{"formula": "Fe2Pt3Ni3 intermetallic", "sg": "#25", "case": "neutral Pt on the Fe site (Pt_Fe) (site 2 of 2), 32-atom simulation cell", "xc": "r2SCAN+rVV10", "electronic DOS in a window of about ±0.4 eV centered on the Fermi energy [states/eV per atom]": 0.638, "spin polarization near EF [%]": -49.95, "net magnetic moment of the simulation cell (spin only) [μB]": 36.82, "maximum local spin moment [μB]": 3.350}
{"formula": "vanadium niobium sulfide (VNbS4)", "sg": "#65", "case": "(010) facet, t_film = 4.1 Å", "xc": "GGA-PBEsol", "surface energy per unit area [J/m²]": 0.7}